Computed values

crystal & system & functional & remark & energy of the adsorbed products relative to the separated reactants [eV] \\
\hline
bare tungsten(110) & reaction MoF6 → MoF5* + F* at a full inhibitor layer of acetic acid (bound by AcOH → C2H3O2* + ½ H2; 7.4 per nm²), less one molecule per cell,, 1.48 nm² supercell & r²SCAN+rVV10 & not checked against measurements; a product has no bond to the surface, and might desorb & -2.30 \\